Calculations on the reaction cyclo[C(CC)CCHCHCH]* → cyclo[CCCHCHCH]* + C2* on Al/Ir-terminated IrAl(110) with RPBE//rev-vdW-DF2 (remark: not checked against measurements) yield an energy change of the surface reaction, each species adsorbed on its own of 0.25 eV.
Calculations on the reaction O-H* + Hf(NMe2)4 → O-Hf(NMe2)3* + HNMe2 (first ligand exchange) on hydroxylated β-Ga2O3 substrate, (010) face, OH site density 5.8 nm^-2 (terminal) and 5.8 nm^-2 (bridging) (1.37 nm² cell) with HSE06-D3(BJ)//r2SCAN+rVV10 (remark: not checked against measurements) yield a reaction energy for the lowest-energy site found, between separated reactants and separated products of -2.35 eV.
Calculations on the reaction Si(OH)(OtBu)3 → Si(OH)(OtBu)2* + OtBu* (Si(OH)(OtBu)3 = tris(tert-butoxy)(hydroxy)silane) on clean ruthenium (0001) surface (1.01 nm² cell) with rev-vdW-DF2//r2SCAN+rVV10 (remark: not checked against measurements) yield an E(adsorbed products) − E(separated reactants), with the surface annealed of -2.08 eV.
Calculations on the reaction MoCl5 → MoCl5* (between the inhibitors) at a full inhibitor layer of ethanol (bound by EtOH → C2H5O* + ½ H2; 6.7 per nm²) on clean tungsten (110) surface (1.48 nm² cell) with rev-vdW-DF2//r2SCAN+rVV10 (remark: not checked against measurements; the inhibitors move aside, over an unknown barrier) yield a reaction energy before product desorption, relative to the separated reactants of -1.21 eV.
With RPBE//rev-vdW-DF2, we obtain for *Al(CH3)2ClF → *Al(CH3)2Cl + *F on the Al/Rh-terminated RhAl(110) facet (remark: this method puts whole depositions too far uphill) an energy change of the surface reaction, each species adsorbed on its own of 0.43 eV.
Calculations on SiCl2N(CH3)2* → SiClN(CH3)2* + Cl* on Si-terminated TiSi(210) (b < c < a) with rev-vdW-DF2 (remark: not checked against measurements) yield an energy change of the surface reaction, each species adsorbed on its own of -0.15 eV.
Calculations on the reaction Si(CH3)2(N(CH3)2)* → Si(CH3)(N(CH3)2)* + CH3* on Mo(110) with rev-vdW-DF2 (remark: not checked against measurements) yield an energy change of the surface reaction, each species adsorbed on its own of -0.40 eV.
Calculations on the dissociation of adsorbed CH2N into adsorbed CH2 and adsorbed N on the N/Ti-terminated (100) surface of TiN with RPBE//rev-vdW-DF2 (remark: not checked against measurements) yield an energy change of the surface reaction, each species adsorbed on its own of 2.34 eV.
Calculations on the reaction CCHCO* → CHC* + CO* on Rh(211) with r2SCAN+rVV10//rev-vdW-DF2 (remark: not checked against measurements; the slab's lower magnetic state isn't used) yield an energy change of the surface reaction, each species adsorbed on its own of -1.18 eV.
With HSE06-D3(BJ)//r2SCAN+rVV10, we obtain for the reaction aniline → NHPh* + H* (by N-H scission, opening one of the surface's Si-N bonds) on non-crystalline Si3N4 with areal densities of 4.3 F and 4.3 NH per square nanometre (1.16 nm² cell) (remark: not checked against measurements; its edge-sharing tetrahedra may be unusually reactive; one patch of a glass that a learned potential made; the slab has a lower form) a reaction energy before product desorption, relative to the separated reactants of -1.32 eV.
With r2SCAN+rVV10//rev-vdW-DF2, we obtain for the reaction AlFI* → AlF* + I* on Al/Ni-terminated NiAl(110) (remark: this method puts whole depositions too far uphill) an energy change of the surface reaction, each species adsorbed on its own of -0.13 eV.
With optB88-vdW//rev-vdW-DF2, we obtain for the reaction CH3F* → CH3* + F* on Si-terminated tetragonal MoSi2(112) (remark: not checked against measurements) an energy change of the surface reaction, each species adsorbed on its own of -3.02 eV.
With r2SCAN+rVV10, we obtain for the reaction [C2H5O]* + Ru(EtCp)2 → EtCp* + [C2H5O]Ru(EtCp) (Ru(EtCp)2 = bis(ethylcyclopentadienyl)ruthenium) at a full inhibitor layer of ethanol (bound by EtOH + OH* → C2H5O* + H2O; 4.1 per nm²), less one molecule per cell, on amorphous TiO2 with 4.1×10¹⁴ OH/cm² (1.46 nm² cell) (remark: not checked against measurements; one patch of a glass that a learned potential made; the separated products may be too high) an E(separated products) − E(separated reactants) of 2.49 eV.
With rev-vdW-DF2, we obtain for the reaction Al(CH3)3I* → Al(CH3)2I* + CH3* on Al-terminated Al3Ti(110) (remark: this method puts whole depositions too far uphill; an adsorbate has partly split) an energy change of the surface reaction, each species adsorbed on its own of -0.38 eV.
With RPBE//rev-vdW-DF2, we obtain for the reaction RuF5* + AlH2* → RuF4* + AlH2F* on Al-terminated RuAl(100) (remark: this method puts whole depositions too far uphill) an energy change of the surface reaction, each species adsorbed on its own of -1.99 eV.
Calculations on the elementary step CH3CHCH2* → CH2CHCH2* + H* on the Si-terminated (011) surface of IrSi (axes b < a < c) with rev-vdW-DF2 (remark: not checked against measurements) yield an energy change of the surface reaction, each species adsorbed on its own of -0.17 eV.
With RPBE//rev-vdW-DF2, we obtain for the reaction Pt(MeCp)(CH3)* → Pt(CH3)* + (MeCp)* on Pt(111) (remark: this method puts whole depositions too far uphill) an energy change of the surface reaction, each species adsorbed on its own of -0.19 eV.
With HSE06-D3(BJ)//r2SCAN+rVV10 with a ωB97M-V cluster correction, we obtain for the reaction H* + H* → H2(g) (recombinative desorption) at the two atoms of one dimer (Si-H and Si-H) on H-covered Si(001)-2×1, strained by +3.0% in its plane (2.51 nm² cell) (remark: not checked against measurements) a ΔE to the non-interacting products (reaction energy) of 2.28 eV, a surface reaction energy excluding product desorption of 2.22 eV and an E_des (product) of 0.06 eV.
With RPBE//rev-vdW-DF2, we obtain for *SiCl3CH2CHCH2 → *SiCl2CH2CHCH2 + *Cl on NiSi2(111) (Si-terminated) (remark: not checked against measurements) an energy change of the surface reaction, each species adsorbed on its own of -0.69 eV.
With RPBE//rev-vdW-DF2, we obtain for the reaction dmap* + CH3OH* → Hdmap* + CH3O* on Ni(111) (Hdmap: 1-dimethylamino-2-propanol, dmap: 1-dimethylamino-2-propoxide) (remark: not checked against measurements) an energy change of the surface reaction, each species adsorbed on its own of 0.13 eV.
Calculations on N2H4* → 2 NH2* on Cu(111) with rev-vdW-DF2 (remark: not checked against measurements) yield an energy change of the surface reaction, each species adsorbed on its own of -0.95 eV.
Calculations on the reaction Si-N + H2O → Si-OH + H-N of one molecule with one Si-N bond in amorphous Si2N2O (lowest found in a search over such bonds) with r2SCAN on r2SCAN+rVV10 geometries (remark: the same calculation in r2SCAN+rVV10 missed its lab check on reaction energies; a learned potential made the glass) yield a reaction energy ΔE referenced to the isolated molecule and the bare glass, negative if favorable of -1.75 eV.
Calculations on the reaction O-[C3H9Si]* + AlMe2(OiPr) → O-AlMe(OiPr)* + [C3H9Si]Me (AlMe2(OiPr) = isopropoxodimethylaluminium) at a full inhibitor layer of (dimethylamino)trimethylsilane (bound by SiMe3(NMe2) + H* → SiC3H9* + C2H7N; 2.7 per nm²), less one molecule per cell, on amorphous Al2O3 with 7.2×10¹⁴ OH/cm² (1.11 nm² cell) with HSE06-D3(BJ)//r2SCAN+rVV10 (remark: not checked against measurements; one patch of a glass that a learned potential made; the slab has a lower form) yield a reaction energy before product desorption, relative to the separated reactants of -1.16 eV and an E(separated products) − E(separated reactants) of -0.59 eV.
Calculations on the reaction CH3* + H* → CH4(g) (recombinative desorption) at the two atoms of one dimer (Ge-CH3 and Ge-H) on otherwise H-terminated Ge(001)-(2×1) (2.56 nm² cell) with r2SCAN+rVV10 (remark: not checked against measurements) yield a ΔE to the non-interacting products (reaction energy) of 1.05 eV, a surface reaction energy excluding product desorption of 0.89 eV and an E_des (product) of 0.16 eV.
Calculations on Co(PF3)4* dissociation into Co(PF3)3* and PF3* on the Co/Si-terminated CoSi(100) surface with optB88-vdW//rev-vdW-DF2 (remark: this method puts whole depositions too far uphill) yield an energy change of the surface reaction, each species adsorbed on its own of -2.27 eV.
With optB88-vdW//rev-vdW-DF2, we obtain for the splitting of the adsorbed aluminum acetylacetonate complex Al(acac)I2 into surface-bound Al(acac)I and I species on Al3Sc(111) terminated by a mixed Al–Sc plane (acac: acetylacetonate) (remark: this method puts whole depositions too far uphill) an energy change of the surface reaction, each species adsorbed on its own of -0.03 eV.
Calculations on the reaction O-H* + HfCl4 → O-HfCl3* + HCl at a full inhibitor layer of acetic acid (bound by AcOH + OH* → C2H3O2* + H2O; 3.4 per nm²), less one molecule per cell, on amorphous WO3 with an OH density of 4.1 nm⁻², as a model of native W oxide (1.46 nm² cell) with r2SCAN+rVV10 (remark: not checked against measurements; one patch of a glass that a learned potential made; other bonds change too) yield an E(separated products) − E(separated reactants) of -0.38 eV.
Calculations on the reaction Al(Me-amd)Cl2* → Al(Me-amd)Cl* + Cl* on Al-terminated θ-CuAl2(001) (Me-amd: N,N'-dimethylacetamidinate) with RPBE//rev-vdW-DF2 (remark: this method puts whole depositions too far uphill) yield an energy change of the surface reaction, each species adsorbed on its own of -0.23 eV.
With ωB97M-V//r2SCAN+rVV10, we obtain for the etch step *Hf + *OH + HF(g) + H2O(g) → *Hf-F + H2O(g) + H2O(g) (HF turning OH into H2O, with H2O as the proton's relay) on hydroxyl-terminated monoclinic-phase HfO2(001) carrying 7.6 bridging OH groups per nm² (1.06 nm² cell) (remark: not checked against measurements; other bonds change too) a minimum ΔE_rxn over the sites sampled (separated reactants → separated products) of -0.44 eV.
With RPBE//r2SCAN+rVV10, we obtain for the reaction SiCl2(g) → SiCl2* (addition to dangling bonds; the Si atom bridges the two sites) at an atom of a step's edge and a top atom bonded to it (bare C and bare Si) on otherwise H-covered 4H-SiC(0001) with bilayer steps (2.62 nm² cell) (remark: not checked against measurements) a ΔE_rxn from the separated reactants to the product of -1.25 eV.
Calculations on the reaction Zr(N(CH3)2)(Cp)* → Zr(Cp)* + N(CH3)2* on Si-terminated ZrSi2(021) (axes c < a < b) with rev-vdW-DF2 (remark: this method puts whole depositions too far uphill) yield an energy change of the surface reaction, each species adsorbed on its own of -0.73 eV.
With r2SCAN+rVV10//rev-vdW-DF2, we obtain for the dissociation of adsorbed SiH3 into adsorbed SiH2 and H on Ir(111) (remark: not checked against measurements) an energy change of the surface reaction, each species adsorbed on its own of -1.23 eV.